DFT results

DFT (LDA) predicts that NiSi2 in I4/mcm (+2.4% biaxial strain in the (001) plane, other dimensions held) has an average DOS within approximately ±0.2 eV of the Fermi level of 0.357 states/eV per atom, an elastic strain energy of 18.35 meV/atom and a ⟨σ∥⟩ (tension positive) of 9.591 GPa. DFT (LDA) gives trigonal MnCo2 in No. 164 (uniaxially strained by -1% along [1-100]) an average DOS within approximately ±0.2 eV of the Fermi level of 1.548 states/eV per atom, an average band velocity magnitude at EF of 2.862 10⁵ m/s, an elastic strain energy of 1.316 meV/atom and a uniaxial normal stress (compression negative) of -4.649 GPa. rSCAN gives hexagonal LaCuSn in No. 194 (remark: doubtful) an average DOS within approximately ±0.2 eV of the Fermi level of 0.209 states/eV per atom. PBE+D3(BJ) predicts that trigonal Re2S3Te in No. 156 has an average DOS within approximately ±0.2 eV of the Fermi level of 0.725 states/eV per atom, a DOS spin polarization near EF of 15.41 % and a maximum local spin moment of 0.375 Bohr magnetons. rev-vdW-DF2 predicts that rhombohedral BaZrO2 in No. 160 has an average DOS within approximately ±0.2 eV of the Fermi level of 0.301 states/eV per atom and an average band velocity magnitude at EF of 1.940 10⁵ m/s. DFT (LDA) gives cubic NaAg2 in No. 227 an average DOS within approximately ±0.2 eV of the Fermi level of 0.290 states/eV per atom. DFT (LDA) gives orthorhombic Lu2In3Ga3 in No. 25 (remark: doubtful) an average DOS within approximately ±0.2 eV of the Fermi level of 0.385 states/eV per atom. revPBE gives tetragonal LaPd2Ge2 in No. 139 an average DOS within approximately ±0.2 eV of the Fermi level of 0.551 states/eV per atom. WC predicts that orthorhombic Mn4Ga3Al in No. 47 has an average DOS within approximately ±0.2 eV of the Fermi level of 0.477 states/eV per atom, a DOS spin polarization near EF of -26.81 % and a maximum local spin moment of 2.373 Bohr magnetons. DFT (LDA) gives Ru2PtPd2Ni3 in Pmm2 an average DOS within approximately ±0.2 eV of the Fermi level of 1.582 states/eV per atom. DFT (PBEsol) gives an atomically thin sheet of ReSSe an average DOS within approximately ±0.2 eV of the Fermi level of 0.525 states/eV per atom and an average in-plane Young's modulus of the sheet of 131.0 N/m. r2SCAN+rVV10 gives trigonal ZrSnTe4 in No. 164 an average DOS within approximately ±0.2 eV of the Fermi level of 0.256 states/eV per atom.